Simulation summary

According to DFT (PBE), Li₂BaLaGe₃ [Cmcm, No. 63] has an energy of formation of -0.6 eV/atom.

According to band alignment in G0W0 (on r²SCAN's bands), the (100) surface plane of defect chalcopyrite zinc gallium selenide has an ionisation energy by G0W0 at the most stable face of 7.57 eV and an electron affinity by G0W0 of 4.62 eV.

At the DFT (PBE) level, YRhGa [Pnma, No. 62] shows a net moment of 0.0 μB/atom.

At the r2SCAN meta-GGA level, K₂SrBr₃Cl [C2, No. 5] shows an energy of formation of -2.2 eV/atom.

According to r2SCAN meta-GGA, AcUO4 [C2/m] (remark: the magnetic order is undecided) has a largest atomic moment of 0.89 μB, a magnetisation of 0.13 T and a lead of parallel spins over the best other order of 0.0 meV per magnetic atom.

According to r²SCAN+rVV10, Hf(HPO3)2 [P21/c] has a density of 4.09 g/cm³, an energy above competing phases of -16 meV/atom and a cohesive energy of 5.58 eV/atom.

At the r2SCAN meta-GGA level, Na₅(N₃)Cl₄ [C2/m, No. 12] shows a calculated band gap of 4.8 eV.

According to VASP (PBEsol), ZnTe–MgTe alloy (3% MgTe) doped with Ag to 10^18.3 cm⁻³, grown at 800 °C, anion share 0.55 and a hydrogen partial pressure of 10^0 bar, with a post-growth anneal at 450 °C has a log10 of the solubility per cm³ of 19.83 and a supersaturation of -0.535 eV.